DFT results

r2SCAN+rVV10 gives the reaction O(surface) + 2 HF(g) → 2 F(surface) + H2O(g) on reconstruction of the F-bearing fluorinated (10-10) face of hexagonal wurtzite ZnO, with 2.2 O removed per nm² and 2 F put in place of each (lateral cell area of 1.34 nm²) (remark: not checked against measurements; a rebuilt layer, which a real surface needn't reach) a ΔE_r averaged over coverage from 0 to this value of -1.59 eV and a mean energy change of the reaction on going from 1.5 nm⁻² to this coverage of -1.46 eV.

r2SCAN+rVV10 gives the reaction HF(g) → HF(surface, split or whole) on initially bare Si0.5Ge0.5(100), with buckled dimers (p(2×2)), after adsorbing 6.5 HF per nm² (lateral cell area of 1.23 nm²) (remark: this method missed its lab check on metals; a rebuilt layer, which a real surface needn't reach; one random arrangement of the alloy) a ΔE_r averaged over coverage from 0 to this value of -2.15 eV and a mean energy change of the reaction on going from 4.9 nm⁻² to this coverage of -1.41 eV.

RPBE//r2SCAN+rVV10 predicts that the reaction HF(g) → F(surface) + 1/2 H2(g) on initially bare CoSi2(111), ending in a Si-Co-Si trilayer, after adsorbing 0.9 F per nm² (lateral cell area of 1.10 nm²) (remark: not checked against measurements) has a ΔE_r averaged over coverage from 0 to this value of -0.76 eV.

RPBE//r2SCAN+rVV10 predicts that the reaction O(surface) + 2 HF(g) → 2 F(surface) + H2O(g) on rearranged form of fluorinated rutile TiO2(110), with terminal F and bridging F, after replacing 1.7 O per nm² by 2 F each (1.15 nm² cell) (remark: not checked against measurements; a rebuilt layer, which a real surface needn't reach; sensitive to the slab's thickness) has a ΔE_r averaged over coverage from 0 to this value of -0.88 eV and a mean energy change of the reaction on going from 0.9 nm⁻² to this coverage of -1.05 eV.

HSE06//r2SCAN+rVV10 predicts that the reaction OH(surface) + 1/2 Cl2(g) → Cl(surface) + 1/2 O2(g) + 1/2 H2(g) on OH/H-terminated Si(100)-(2×1), one OH and one H per dimer with the OH all on one side of the row, with 3.4 OH per nm² replaced by Cl (lateral cell area of 1.18 nm²) (remark: r2SCAN+rVV10 missed its lab check on metals) has a ΔE_r averaged over coverage from 0 to this value of 1.45 eV.

rev-vdW-DF2//r2SCAN+rVV10 gives the reaction OH(surface) + 1/2 F2(g) → F(surface) + 1/2 O2(g) + 1/2 H2(g) on hydroxylated α-phase Al2O3(0001) with 15.3 bridging OH per nm², after replacing 0.7 OH per nm² with F (lateral cell area of 1.37 nm²) (remark: not checked against measurements) a ΔE_r averaged over coverage from 0 to this value of -0.98 eV.

r2SCAN+rVV10 predicts that the reaction HCl(g) → HCl(surface, split or whole) on previously adsorbate-free (10-10) face of GaN loaded with 6.1 HCl per square nanometer (lateral cell area of 0.99 nm²) (remark: not checked against measurements) has a ΔE_r averaged over coverage from 0 to this value of -3.02 eV and a mean energy change of the reaction on going from 4.1 nm⁻² to this coverage of -2.57 eV.

RPBE//r2SCAN+rVV10 predicts that the reaction OH(surface) + 1/2 Br2(g) → Br(surface) + 1/2 O2(g) + 1/2 H2(g) on hydroxylated bixbyite In2O3(111), with 3.4 bridging OH per nm², after replacing 1.1 OH per nm² by Br (1.78 nm² cell) (remark: not checked against measurements) has a ΔE_r averaged over coverage from 0 to this value of 0.86 eV.

rev-vdW-DF2//r2SCAN+rVV10 gives the reaction HF(g) → F(surface) + 1/2 H2(g) on initially clean NiSi(010) (Pnma setting, b the shortest axis) after adsorption of 0.9 F/nm² (lateral cell area of 1.13 nm²) (remark: not checked against measurements; a rebuilt layer, which a real surface needn't reach; the starting surface has a lower form) a ΔE_r averaged over coverage from 0 to this value of -1.69 eV.

RPBE//r2SCAN+rVV10 predicts that the reaction H(g) → H(surface) on 4H-SiC(0001), with one H on each top Si atom, after adsorbing 8.1 H per nm² (lateral cell area of 0.98 nm²) (remark: r2SCAN+rVV10 missed its lab check on metals; a rebuilt layer, which a real surface needn't reach; on the hexagonally stacked one of this polytype's two terraces) has a ΔE_r averaged over coverage from 0 to this value of -2.14 eV.

r2SCAN+rVV10 gives the reaction O(surface) + 1/2 S2(g) → S(surface) + 1/2 O2(g) on originally bare m-HfO2(-111) slab with 6.9 S atoms/nm² substituted on O sites (lateral cell area of 1.31 nm²) (remark: not checked against measurements; a rebuilt layer, which a real surface needn't reach) a ΔE_r averaged over coverage from 0 to this value of 1.96 eV.

RPBE//r2SCAN+rVV10 gives the reaction Cl(g) → Cl(surface) on clean Mo(110) surface after uptake of 1.2 Cl atoms/nm² (lateral cell area of 0.84 nm²) (remark: r2SCAN+rVV10 missed its lab check) a ΔE_r averaged over coverage from 0 to this value of -3.84 eV.

HSE06//r2SCAN+rVV10 gives the reaction N(surface) + 3/2 F2(g) → 3 F(surface) + 1/2 N2(g) on β-Si3N4(0001) precovered with 6.0 F/nm² and 6.0 NH/nm², with 2.7 N/nm² each then replaced by 3 F (lateral cell area of 1.50 nm²) (remark: not checked against measurements; a rebuilt layer, which a real surface needn't reach; this coverage is unstable against its neighbours, or a lower structure was missed) a ΔE_r averaged over coverage from 0 to this value of -9.56 eV.

r2SCAN+rVV10 predicts that the reaction HF(g) → HF(surface, split or whole) on fluorinated rutile SnO2(110) surface (4.7 terminal and 4.7 bridging F per nm²) after adsorption of 4.7 HF per nm² (lateral cell area of 1.29 nm²) (remark: not checked against measurements; a rebuilt layer, which a real surface needn't reach; sensitive to the slab's thickness) has a ΔE_r averaged over coverage from 0 to this value of -0.56 eV and a mean energy change of the reaction on going from 3.1 nm⁻² to this coverage of -0.54 eV.

rev-vdW-DF2//r2SCAN+rVV10 gives the reaction Cl(g) → Cl(surface) on initially clean GaAs(110) after adsorption of 8.9 Cl atoms per nm² (lateral cell area of 1.35 nm²) (remark: r2SCAN+rVV10 missed its lab check on metals; a rebuilt layer, which a real surface needn't reach) a ΔE_r averaged over coverage from 0 to this value of -3.06 eV.

rev-vdW-DF2//r2SCAN+rVV10 gives the reaction HCl(g) → Cl(surface) + 1/2 H2(g) on clean Al(100) surface after uptake of 9.4 Cl atoms/nm² (lateral cell area of 1.27 nm²) (remark: r2SCAN+rVV10 missed its lab check; a rebuilt layer, which a real surface needn't reach) a ΔE_r averaged over coverage from 0 to this value of -1.36 eV.

RPBE//r2SCAN+rVV10 gives the reaction N(surface) + 3 HCl(g) → 3 Cl(surface) + NH3(g) on initially bare AlN(10-10), after replacing 4.3 N per nm² by 3 Cl each (lateral cell area of 0.93 nm²) (remark: not checked against measurements; a rebuilt layer, which a real surface needn't reach) a ΔE_r averaged over coverage from 0 to this value of -2.54 eV and a mean energy change of the reaction on going from 3.2 nm⁻² to this coverage of -1.02 eV.

RPBE//r2SCAN+rVV10 gives the reaction 1/2 Br2(g) → Br(surface) on clean Ir(111) surface after uptake of 7.9 Br atoms/nm² (lateral cell area of 0.76 nm²) (remark: r2SCAN+rVV10 missed its lab check) a ΔE_r averaged over coverage from 0 to this value of -0.87 eV and a mean energy change of the reaction on going from 5.2 nm⁻² to this coverage of -0.36 eV.

rev-vdW-DF2//r2SCAN+rVV10 predicts that the reaction 1/2 H2(g) → H(surface) on clean Ni(110) surface after uptake of 11.8 H atoms/nm² (lateral cell area of 0.68 nm²) (remark: r2SCAN+rVV10 missed its lab check; its electronic state is in doubt) has a ΔE_r averaged over coverage from 0 to this value of -0.43 eV and a mean energy change of the reaction on going from 8.8 nm⁻² to this coverage of -0.48 eV.

r2SCAN+rVV10 gives the reaction O(surface) + F2(g) → 2 F(surface) + 1/2 O2(g) on reconstructed fluorinated monoclinic ZrO2(-111) surface bearing F, after replacement of 4.5 O atoms per nm² with 2 F each (lateral cell area of 1.33 nm²) (remark: not checked against measurements; a rebuilt layer, which a real surface needn't reach) a ΔE_r averaged over coverage from 0 to this value of -4.47 eV.

RPBE//r2SCAN+rVV10 predicts that the reaction 1/2 F2(g) → F(surface) on F adsorbed on clean Ge(100)-p(2×2) with tilted dimers, 1.6 atoms/nm² (lateral cell area of 1.28 nm²) (remark: r2SCAN+rVV10 missed its lab check on metals) has a ΔE_r averaged over coverage from 0 to this value of -3.38 eV.

r2SCAN+rVV10 predicts that the reaction N(g) → N(surface) on initially clean RuAl(110) after adsorption of 1.0 N atoms per nm² (lateral cell area of 1.00 nm²) (remark: this method missed its lab check; r2SCAN+rVV10's magnetism here may be an artefact) has a ΔE_r averaged over coverage from 0 to this value of -5.78 eV.

RPBE//r2SCAN+rVV10 predicts that the reaction O(surface) + 1/2 S2(g) → S(surface) + 1/2 O2(g) on rearranged form of bare β-Ga2O3(010), after replacing 10.2 O per nm² by S (lateral cell area of 1.37 nm²) (remark: not checked against measurements; a rebuilt layer, which a real surface needn't reach) has a ΔE_r averaged over coverage from 0 to this value of 1.11 eV.

r2SCAN+rVV10 predicts that the reaction H(g) → H(surface) on initially clean NiAl(110) after adsorption of 13.0 H atoms per nm² (lateral cell area of 0.92 nm²) (remark: this method missed its lab check) has a ΔE_r averaged over coverage from 0 to this value of -2.61 eV.

rev-vdW-DF2//r2SCAN+rVV10 gives the reaction I(g) → I(surface) on clean Cu(100) surface after uptake of 7.9 I atoms/nm² (lateral cell area of 1.01 nm²) (remark: r2SCAN+rVV10 missed its lab check; a rebuilt layer, which a real surface needn't reach) a ΔE_r averaged over coverage from 0 to this value of -2.56 eV.

HSE06//r2SCAN+rVV10 gives the reaction OH(surface) + HCl(g) → Cl(surface) + H2O(g) on α-cristobalite SiO2(101) with 4.9 single silanols per nm², after replacing 1.2 OH per nm² by Cl (1.63 nm² cell) (remark: not checked against measurements) a ΔE_r averaged over coverage from 0 to this value of 0.18 eV and a mean energy change of the reaction on going from 0.6 nm⁻² to this coverage of 0.19 eV.

rev-vdW-DF2//r2SCAN+rVV10 predicts that the reaction H(g) → H(surface) on clean W(110) surface after uptake of 21.2 H atoms/nm² (lateral cell area of 0.85 nm²) (remark: r2SCAN+rVV10 missed its lab check) has a ΔE_r averaged over coverage from 0 to this value of -2.95 eV.

rev-vdW-DF2//r2SCAN+rVV10 gives the reaction Cl(g) → Cl(surface) on initially bare TiN(100), after adsorbing 8.4 Cl per nm² (0.71 nm² cell) (remark: not checked against measurements) a ΔE_r averaged over coverage from 0 to this value of -3.47 eV.